Computed values

compound & system & theory & remark & (+2/+1) charge transition level above the VBM of In$_{0.5}$Ga$_{0.5}$As [eV] \\
\hline
normal As–As bond plus one extra O atom near the interface of Al$_2$O$_3$ with As-terminated In$_{0.5}$Ga$_{0.5}$As(001) & in the In$_{0.5}$Ga$_{0.5}$As, 1.2 Å away from interface 1 with Al$_2$O$_3$, top (001) face, arsenic termination & TASK & one site in one model; one charge is only metastable; the same calculation in HSE06 missed its lab check & -0.37 \\